Simulation summary

## the reaction CHF3* → CF3* + H* on Rh(111)
rev-vdW-DF2 results
C-H separation at the saddle point for the dissociating bond: 1.40 Å
absolute value of the transition-state imaginary frequency, frozen slab: 746 1/cm
net adsorbate charge at the transition state from Bader analysis: -0.14 e
ΔZPE‡ (forward): -0.17 eV

## β-silicon nitride, pair made of C incorporated on the Si sublattice and Mg incorporated on the Si sublattice, charge 0, C1 symmetry, local vibrational mode: the 4th highest of 4 found about its light atoms, mostly of atoms other than the defect's C, in a phonon gap
r²SCAN results
remark: its lab check passed, but had no case like this; further local modes may be missing; may lie within the host's longitudinal optical band
harmonic vibrational frequency shift on substituting ¹³C for the defect's ¹²C: -0.8 1/cm

## gaseous GaMe3(PH3)⁺, doublet, cation of: trimethyl(phosphine)gallium
ωB97X-D3(BJ) results
shortest center-to-ligand Ga-C distance: 1.943 Å
max. central atom-ligand distance d(Ga-C): 2.406 Å
Ga–P separation: 2.506 Å
θ<sub>min</sub>(C–Ga–C): 99 °
widest angle at gallium between two Ga–C bonds: 143 °
smallest C–Ga–P valence angle: 95 °

## amorphous In-Zn oxide (In:Zn = 1:2), metal with a share of the trapped electrons at an O vacancy holding one H (charge -1; with two electrons trapped on metals)
LAK ΔSCF on r2SCAN geometries results
remark: not checked against measurements; a learned potential made the glass; without the cell's charged background, about 0.2 eV higher per unit of positive charge; most sites may ionize in a larger cell; most sites are probably less stable than at charge +1
mean In 3d core-level binding-energy shift over 7 In sites (relative to the In mean in the defect-free film): -0.42 eV
lowest shift in In 3d core-electron binding energy (ΔCEBE) among 7 indium sites, measured from the indium mean in the defect-free film: -0.71 eV
shift in In 3d core-electron binding energy (ΔCEBE) from the In average of the film without defects, maximum of 7 indium sites: -0.03 eV

## hydroxylated monoclinic HfO<sub>2</sub>(-111) surface (2.3 terminal OH/nm², 2.3 bridging OH/nm²), surface Hf atom (bonded to 6 O, and to N of the adsorbate; 1.8 Å below the adsorbate-free surface's top heavy atom; one of 2 alike) beside the adsorbed product of the step O-H* + Mo(NtBu)2(NMe2)2 → O-Mo(NtBu)2(NMe2)* + HNMe2, adsorption density 0.76 nm⁻²
HSE06 ΔSCF on r2SCAN+rVV10 geometries results
remark: its lab check passed, but had no case like this; the product may have lower forms; less sure for a transition metal in a compound
Hf 4f7/2 binding energy shift relative to the substrate peak: 0.05 eV

## reaction HCl + SiF<sub>3</sub>(OSiH<sub>3</sub>) → SiF<sub>3</sub>Cl + SiH<sub>3</sub>(OH) in aqueous solution, solutes in molecular (undissociated) form, 1 M in pure water, implicit solvation only
r2SCAN-D4/SMD//B3LYP-D4 results
remark: checked against only a few measurements
reaction Gibbs energy Δ<sub>r</sub>G at 25 °C: 31.8 kJ mol⁻¹

## BH<sub>3</sub> on the Si(100)-(2×1):Cl surface, one Cl on every dimer atom, 0.85 intact molecules per nm²
HSE06-D3//r2SCAN+rVV10 results
remark: not checked against measurements; at best metastable, as a reacted form is lower in r2SCAN+rVV10
adsorption energy using one-half the total energy of free B<sub>2</sub>H<sub>6</sub> as the zero: 0.74 eV

## the aqueous cleavage of the Si-O bond of SiF2-O in the ring SiF2O(SiH2O)4 (a cluster model of SiO2) by HF2⁻, 3 further explicit waters, etchant at 1 mol/L, associative path
r2SCAN-D4/SMD//B3LYP-D4 results
remark: this method missed its lab check
ΔG<sub>TS4</sub> relative to the sum of the isolated reactants (Si-O scission, T = 25 °C): -5.2 kJ mol⁻¹
Gibbs free energy of the product complex relative to the separated reactants at 25 °C: -19.2 kJ mol⁻¹

## bare tungsten(110), hexamethyldisilazane adsorbed, A = 1.13 nm² per cell
rev-vdW-DF2//r2SCAN+rVV10 results
remark: this method missed its lab check on desorption
non-dissociative adsorption energy (negative if bound): -0.74 eV

## gas-phase dissociative electron attachment e⁻ + Hf(tBu)Cl3 → HfCl3 + tBu⁻
B2GP-PLYP-D3(BJ)//ωB97X-D3(BJ) results
remark: not checked against measurements
thermochemical threshold at 0 K: 3.21 eV

## elementary step CH<sub>2</sub>CHCHCHCCH* + * → CHCHCHCHCCH* + H* on θ-CuAl<sub>2</sub>(001) with Al termination
RPBE//rev-vdW-DF2 results
forward barrier E<sub>a</sub>,fwd, referenced to the adsorbed reactant: 1.37 eV
energy of the activated complex relative to the reactant in the gas phase: -0.52 eV

## hydroxylated h-La<sub>2</sub>O<sub>3</sub>(0001) with 10.0 OH/nm², reaction O-Hf(C5H5)(NMe2)2* + H2O → O-Hf(C5H5)(NMe2)(OH)* + HNMe2 (co-reactant's ligand exchange; following O-H* + HfCp(NMe2)3 → O-Hf(C5H5)(NMe2)2* + HNMe2; the grafted Hf is bonded to one O and one OH of the surface), A = 1.20 nm² per surface cell
r2SCAN+rVV10 results
remark: this method missed its lab check on barriers; includes a rearrangement after desorption; the barrier may be largely the molecule's release from another site
overall kinetic barrier for reaction and desorption (largest cumulative climb between any state and a later one): 0.22 eV

## 4H-silicon carbide, B in an interstitial position, spin magnetic moments of 0 and 1 μB in charge states +1 and 0, respectively, metastable in charge state +1
HSE06 + one-dimensional multiphonon theory results
remark: one charge is never the lowest (negative U); from an extrapolated curve; other routes probably dominate; such values missed their lab check badly, and real capture can be far faster
hole capture cross-section σ<sub>p</sub> at 300 K via direct multiphonon emission, defect charge q = 0 before capture: 4.2e-22 cm²
hole capture cross-section σ<sub>p</sub> at 150 K via direct multiphonon emission, defect charge q = 0 before capture: 1.6e-22 cm²
hole capture cross-section σ<sub>p</sub> at 450 K via direct multiphonon emission, defect charge q = 0 before capture: 1.8e-21 cm²
nonradiative hole capture coefficient at 300 K, direct multiphonon emission, for a centre initially in charge state 0: 3.8e-15 cm³/s
E<sub>a</sub>(σ<sub>p</sub>) near 300 K, q = 0 before capture: 0.07 eV

## CH<sub>3</sub>NCH<sub>2</sub> on the silicon-terminated IrSi(011) surface, Miller index referred to axes b < a < c
optB88-vdW//rev-vdW-DF2 results
remark: the same calculation in rev-vdW-DF2 missed its lab check on binding energies
harmonic Gibbs free energy of adsorption at 10 Pa and 200 °C: -0.32 eV
harmonic Gibbs free energy of adsorption at 10 Pa and 300 °C: -0.05 eV
harmonic Gibbs free energy of adsorption at 10 Pa and 400 °C: 0.21 eV

## amorphous In-Ga-Zn oxide (In:Ga:Zn = 2:3:1), O vacancy (charge +1; the missing O was bonded to 1 In and 2 Ga; nearest metals Ga at 1.8 Å, In at 1.9 Å, Ga at 2.8 Å, Ga at 3.2 Å and Ga at 3.6 Å)
LAK on r2SCAN geometries results
remark: not checked against measurements; a learned potential made the glass; this form is never the stable one in HSE06
rms EPR linewidth ΔB<sub>rms</sub> (whole pattern, In, Ga and H hyperfine structure): 191.9 mT
standard deviation of the complete electron paramagnetic resonance line shape from hyperfine coupling to all indium, gallium and hydrogen nuclei but the single largest contributor: 44.5 mT
fractional spin participation ratio in a supercell of approximately 170 atoms: 0.048

## O3≡Si• dangling bond near the SiO<sub>2</sub>/Si<sub>0.75</sub>Ge<sub>0.25</sub>(110) interface, with the Si<sub>0.75</sub>Ge<sub>0.25</sub> pseudomorphically strained to Si, 4.3 Å into the amorphous SiO2 from interface 2, total charge 0, reaction: Si• + HF → Si-F + H
HSE06 results
remark: one path at one site in one model; not checked against measurements
forward activation energy: 0.80 eV
reverse barrier: 1.73 eV
reaction energy: -0.93 eV